Calculated properties

Task: estimate the TASK on r2SCAN geometries result for germanium-doped AlSb (F-43m) with a dopant concentration of 2.7×10²⁰ atoms/cm³ (1.56% of the antimony replaced) (neutral dopants in a periodic supercell, lattice constants fixed at the undoped r2SCAN+rVV10 values, without SOC) (remark: not checked against measurements).
Answer: Fermi energy below the valence band edge for jellium doping of the pure host to the same hole density 0.115 eV

Q: What does r2SCAN meta-GGA give for antimony-doped ZnTe (F-43m) with a dopant concentration of 5.6×10²⁰ atoms/cm³ (3.12% of the tellurium replaced) (neutral dopants in a periodic supercell, lattice constants fixed at the undoped r2SCAN+rVV10 values, without SOC) (remark: not checked against measurements)?
A: The hole Fermi energy measured down from the top of the valence band is 0.137 eV and the conduction band edge energy measured from the Fermi level is 1.910 eV.

Q: What does r2SCAN meta-GGA give for ZnTe (space group F-43m) doped with N to 1.1×10²¹ cm⁻³ (6.25% substitution of Te) (neutral dopants in a periodic supercell, lattice constants fixed at the undoped r2SCAN+rVV10 values, without SOC) (remark: not checked against measurements)?
A: The E_VBM − E_F (pristine host, rigid bands, equal hole concentration) is 0.252 eV and the rigid-band density of states at the Fermi level of the undoped host at the same hole concentration is 7e+21 per eV per cm³.

Task: estimate the r2SCAN meta-GGA result for antimony-doped CdTe (F-43m) with a dopant concentration of 4.5×10²⁰ atoms/cm³ (3.12% of the tellurium replaced) (neutral dopants in a periodic supercell, lattice constants fixed at the undoped r2SCAN+rVV10 values, without SOC) (remark: not checked against measurements).
Answer: Fermi energy below the valence band edge for jellium doping of the pure host to the same hole density 0.126 eV